| Formula | Symmetry | System | Theory | Summed spin population Σρ(Ga) [electrons] | Summed spin population Σρ(In) [electrons] | Summed spin population Σρ(O) [electrons] | Summed spin population Σρ(Si) [electrons] | Summed spin population Σρ(Zn) [electrons] |
|---|---|---|---|---|---|---|---|---|
| InGaZnO4 | P2/m | Si on Ga's site next to a vacancy of In, Ga and Zn ordered in rows, charge -1, spin 1/2, on the In site with 6 O at a mean 2.19 Å, about C1 symmetry | PBEsol on HSE06 geometries | 0.00 | -0.01 | 0.96 | 0.00 | 0.06 |